Crystal; System; Theory; Remark; Result
nitrogen at the Σ5 (210)[001] symmetric tilt grain boundary in bcc molybdenum; one solute per 0.89 nm² of boundary area; r²SCAN; only its sign was checked against measurements; "Rice-Wang ΔW_sep per solute, no solute migration to a better surface site after cleavage (< 0 embrittling) -0.41 eV; solute-induced change in work of separation, without solute migration to a more stable surface site -0.07 J m-2"
In at the Σ3 symmetric tilt boundary with (111) boundary plane and [1-10] tilt axis in fcc Cu; one solute per 0.66 nm² of boundary area; r²SCAN; only its sign was checked against measurements; "change in Griffith work of interfacial separation per solute atom (Rice-Wang, negative if embrittling), solute at the energetically preferred site on either fracture surface -1.25 eV; solute-induced change in work of separation, with the solute at its most stable site on either fracture surface -0.30 J m-2"